crystal	space group	theory	result
La5Si3N9	Cmce	r2SCAN meta-GGA	enthalpy of formation -1.59 eV per atom
tetragonal SnZn₂SiN₄	I4̄, tetragonal	r2SCAN meta-GGA	Bader partial charge averaged over Zn sites 1.11 e; Bader partial charge averaged over Sn sites 2.04 e; Bader partial charge averaged over Si sites 3.15 e; Bader partial charge averaged over N sites -1.85 e
cyclotriborazane (B₃N₃H₁₂)	-	r2SCAN+rVV10	average Bader volume of N 13.0 Å3; average Bader volume of H 7.2 Å3; average Bader volume of B 2.4 Å3
Ba3Pd4Al2	C2/m	r2SCAN meta-GGA	electronic DOS at the Fermi energy 0.52 per eV per atom
triclinic silver lead pyrophosphate	P1̄, triclinic	r2SCAN meta-GGA	effective mass of electrons at an angle of 9° to the crystallographic a axis 0.78 mₑ; effective electron mass at 9° to the b* axis 1.1 mₑ; electron m* at 4° relative to the c axis 4.7 mₑ
HfCr2CP	Cmcm	r2SCAN meta-GGA	V_zz(Hf) 11.8 ×10²¹ V/m²; Hf quadrupolar asymmetry parameter η_Q 0.06; magnitude of the Hf quadrupole coupling constant 963 MHz; position of the highest-frequency peak in the hafnium NQR spectrum 206 MHz; V_zz(Cr) -2.76 ×10²¹ V/m²; Cr quadrupolar asymmetry parameter η_Q 0.65
monoclinic AlMo₄W	C2/m, monoclinic	r2SCAN meta-GGA	V_zz(W) -3.17 ×10²¹ V/m²; W quadrupolar asymmetry parameter η_Q 0.90; V_zz(Al) -0.72 ×10²¹ V/m²; Al quadrupolar asymmetry parameter η_Q 0.29; magnitude of the Al quadrupole coupling constant 2.57 MHz; position of the highest-frequency peak in the aluminum NQR spectrum 0.758 MHz
tetragonal SnRaNa₂S₄	I4̄2m, tetragonal	r2SCAN+rVV10	m_e* 0.37 mₑ